LDA + Kubo-Greenwood on PBEsol geometries gives randomly distributed N interstitials in AlNi in Pm-3m, No. 221 (defect-to-lattice-site ratio 6.1:100, frozen ions, orientationally averaged) (remark: not checked against measurements) a residual resistivity of 83.4 μΩ cm and a residual resistivity per defect concentration of 14 μΩ cm per % of sites.
r2SCAN + Kubo-Greenwood on PBEsol geometries gives Si randomly substituted for Cu in Cu in Fm-3m, No. 225 (defect-to-lattice-site ratio 2.9:100, frozen ions, orientationally averaged) (remark: not checked against measurements) a residual resistivity of 7.9 μΩ cm and a residual resistivity per defect concentration of 2.7 μΩ cm per % of sites.
r2SCAN + Kubo-Greenwood on PBEsol geometries gives Mo randomly substituted for Ta in Ta2N in P-3m1, No. 164 (3.0 defects per 100 lattice sites, i.e. 5% of the Ta sublattice, static lattice, directionally averaged) (remark: not checked against measurements; the extrapolation to zero broadening is over 20% unsure) a residual resistivity of 15.2 μΩ cm and a residual resistivity per defect concentration of 5.0 μΩ cm per % of sites.
PBEsol + Kubo-Greenwood predicts that randomly distributed H interstitials in Ru in P63/mmc, No. 194 (defect-to-lattice-site ratio 12.0:100, frozen ions, orientationally averaged) (remark: not checked against measurements) has a residual resistivity of 3.3 μΩ cm and a residual resistivity per defect concentration of 0.28 μΩ cm per % of sites.
LDA + Kubo-Greenwood on PBEsol geometries gives randomly distributed N interstitials in Ir in Fm-3m, No. 225 (defect-to-lattice-site ratio 5.8:100, frozen ions, orientationally averaged) (remark: not checked against measurements) a residual resistivity of 23.9 μΩ cm and a residual resistivity per defect concentration of 4.1 μΩ cm per % of sites.
r2SCAN + Kubo-Greenwood on PBEsol geometries gives O randomly substituted for N in W2N in I41/amd, No. 141 (12.0 defects per 100 lattice sites, i.e. 36% of the N sublattice, static lattice, directionally averaged) (remark: not checked against measurements) a residual resistivity of 42.3 μΩ cm and a residual resistivity per defect concentration of 3.5 μΩ cm per % of sites.
LDA + Kubo-Greenwood on PBEsol geometries predicts that randomly placed O atoms on C sites in TaC in Fm-3m (12.0 per 100 lattice sites, or 24% of the C sites, atoms at rest, averaged over directions) (remark: not checked against measurements) has a residual resistivity of 80.7 μΩ cm and a residual resistivity per defect concentration of 6.7 μΩ cm per % of sites.
PBEsol + Kubo-Greenwood gives randomly distributed Ir vacancies in AlIr in Pm-3m, No. 221 (6.1 defects per 100 lattice sites, i.e. 12% of the Ir sublattice, static lattice, directionally averaged) (remark: not checked against measurements; over 15% unsure, as the sampled cells differ; spin-orbit coupling, which is left out, would probably raise it) a residual resistivity of 75.8 μΩ cm and a residual resistivity per defect concentration of 12 μΩ cm per % of sites.
LDA + Kubo-Greenwood on PBEsol geometries gives S randomly substituted for N in HfN in Fm-3m, No. 225 (2.9 defects per 100 lattice sites, i.e. 6% of the N sublattice, static lattice, directionally averaged) (remark: not checked against measurements) a residual resistivity of 8.8 μΩ cm and a residual resistivity per defect concentration of 3.1 μΩ cm per % of sites.
r2SCAN + Kubo-Greenwood on PBEsol geometries predicts that Rh randomly substituted for Si in RhSi in P213, No. 198 (6.2 defects per 100 lattice sites, i.e. 12% of the Si sublattice, static lattice, directionally averaged) (remark: not checked against measurements; may be somewhat high, as the method gives the perfect crystal a resistivity too; the host has few or slow carriers, so it may be off severalfold) has a residual resistivity of 187 μΩ cm and a residual resistivity per defect concentration of 30 μΩ cm per % of sites.
r2SCAN + Kubo-Greenwood on PBEsol geometries predicts that randomly placed B atoms on Si sites in CoSi2 in Fm-3m (5.8 per 100 lattice sites, or 9% of the Si sites, atoms at rest, averaged over directions) (remark: not checked against measurements; many defects may have changed form on relaxing) has a residual resistivity of 141 μΩ cm and a residual resistivity per defect concentration of 24 μΩ cm per % of sites.
LDA + Kubo-Greenwood on PBEsol geometries gives P randomly substituted for Si in NiSi in Pnma, No. 62 (12.0 defects per 100 lattice sites, i.e. 24% of the Si sublattice, static lattice, directionally averaged) (remark: not checked against measurements) a residual resistivity of 25.9 μΩ cm and a residual resistivity per defect concentration of 2.2 μΩ cm per % of sites.
r2SCAN + Kubo-Greenwood on PBEsol geometries predicts that structurally amorphous Rh80N20 (simulated melt quench, clamped nuclei) (remark: this method missed its lab check on glasses; some light atoms bonded to each other; a learned potential made the glass) has a residual resistivity of 96.5 μΩ cm.
r2SCAN + Kubo-Greenwood on PBEsol geometries gives antisite mixing between the sublattices of HfSi in Pnma, No. 62 (LRO parameter 0.75, ordered = 1, random = 0, no phonons, orientation-averaged) (remark: not checked against measurements; spin-orbit coupling, which is left out, would probably raise it; the lattice partly rebuilt itself on relaxing; a cell changed shape, which a film might not allow) a residual resistivity of 182 μΩ cm.
LDA + Kubo-Greenwood on PBEsol geometries gives randomly distributed Rh vacancies in AlRh in Pm-3m, No. 221 (2.8 defects per 100 lattice sites, i.e. 6% of the Rh sublattice, static lattice, directionally averaged) (remark: not checked against measurements; the extrapolation to zero broadening is over 20% unsure) a residual resistivity of 35.9 μΩ cm and a residual resistivity per defect concentration of 13 μΩ cm per % of sites.
PBEsol + Kubo-Greenwood gives randomly distributed Si vacancies in V3Si in Pm-3n, No. 223 (6.2 defects per 100 lattice sites, i.e. 25% of the Si sublattice, static lattice, directionally averaged) (remark: not checked against measurements; may be somewhat high, as the method gives the perfect crystal a resistivity too; many defects may have changed form on relaxing) a residual resistivity of 98.3 μΩ cm and a residual resistivity per defect concentration of 16 μΩ cm per % of sites.
r2SCAN + Kubo-Greenwood on PBEsol geometries predicts that Si randomly substituted for V in VSi2 in P6222, No. 180 (5.8 defects per 100 lattice sites, i.e. 17% of the V sublattice, static lattice, directionally averaged) (remark: not checked against measurements; the host has few or slow carriers, so it may be off severalfold) has a residual resistivity of 187 μΩ cm and a residual resistivity per defect concentration of 32 μΩ cm per % of sites.
PBEsol + Kubo-Greenwood gives F randomly substituted for Ru in AlRu in Pm-3m, No. 221 (2.8 defects per 100 lattice sites, i.e. 6% of the Ru sublattice, static lattice, directionally averaged) (remark: not checked against measurements; many defects may have changed form on relaxing) a residual resistivity of 30.9 μΩ cm and a residual resistivity per defect concentration of 11 μΩ cm per % of sites.
r2SCAN + Kubo-Greenwood on PBEsol geometries predicts that randomly placed Ge atoms on Si sites in NiSi2 in Fm-3m (12.1 per 100 lattice sites, or 18% of the Si sites, atoms at rest, averaged over directions) (remark: not checked against measurements; the extrapolation to zero broadening is over 20% unsure) has a residual resistivity of 10.6 μΩ cm and a residual resistivity per defect concentration of 0.88 μΩ cm per % of sites.
r2SCAN + Kubo-Greenwood on PBEsol geometries gives antisite mixing between the sublattices of Mo3Al8 in C2/m, No. 12 (LRO parameter 0.01, ordered = 1, random = 0, no phonons, orientation-averaged) (remark: not checked against measurements; a cell changed shape, which a film might not allow) a residual resistivity of 148 μΩ cm.
LDA + Kubo-Greenwood on PBEsol geometries predicts that Si randomly substituted for Hf in HfSi2 in Cmcm, No. 63 (5.9 defects per 100 lattice sites, i.e. 18% of the Hf sublattice, static lattice, directionally averaged) (remark: not checked against measurements; many defects may have changed form on relaxing) has a residual resistivity of 139 μΩ cm and a residual resistivity per defect concentration of 24 μΩ cm per % of sites.
r2SCAN + Kubo-Greenwood on PBEsol geometries gives amorphous Ru80Si20 (melt-quenched, atoms at rest) (remark: this method missed its lab check on glasses; a learned potential made the glass) a residual resistivity of 129 μΩ cm.
r2SCAN + Kubo-Greenwood on PBEsol geometries predicts that antisite mixing between the sublattices of YAl2 in Fd-3m, No. 227 (LRO parameter 0.76, ordered = 1, random = 0, no phonons, orientation-averaged) (remark: not checked against measurements) has a residual resistivity of 147 μΩ cm.
LDA + Kubo-Greenwood on PBEsol geometries gives structurally amorphous Ir20Al80 (simulated melt quench, clamped nuclei) (remark: the same calculation in r2SCAN missed its lab check on glasses; a learned potential made the glass) a residual resistivity of 163 μΩ cm.